First-principles data

(Gd₀.₂₅Bi₀.₇₅)₂Sn₂O₇ in Fd3̄m, No. 227, substitutionally disordered alloy | DFT (r2SCAN) (remark: The cell didn't keep the structure that is given, since the atoms of one kind of site moved 0.29 Å together, so its values are those of a distorted form) | mean lengths of the given structures bonds (Gd–O) 2.49 Å | mean lengths of the given structures bonds (Bi–O) 2.57 Å
Si1.889Te1.111N4 in P63/m, random alloy | DFT (r2SCAN) (remark: The cell didn't keep the structure that is given, since its atoms moved up to 1.8 Å from their sites, so its values are those of a distorted form) | mean lengths of the given structures bonds (Si–N) 1.76 Å | mean lengths of the given structures bonds (Te–N) 2.25 Å
Pb₀.₉₃₃Cu₀.₀₆₇S in Fm3̄m, No. 225, substitutionally disordered alloy | r2SCAN+rVV10 (remark: The cell didn't keep the structure that is given, since its atoms moved up to 1.3 Å from their sites, so its values are those of a distorted form) | mean lengths of the given structures bonds (Pb–S) 2.96 Å | mean lengths of the given structures bonds (Cu–S) 3.10 Å
Ti₀.₂₅Re₀.₇₅ in P6₃/mmc, No. 194, substitutionally disordered alloy | DFT (r2SCAN) (remark: The cell didn't keep the structure that is given, since the atoms of one kind of site moved 0.42 Å together, its atoms lie 0.39 Å (rms) from their sites and it was strained by 11%, so its values are those of a distorted form) | mean lengths of the given structures bonds (Ti–Ti) 2.87 Å | mean lengths of the given structures bonds (Ti–Re) 2.81 Å | mean lengths of the given structures bonds (Re–Re) 2.83 Å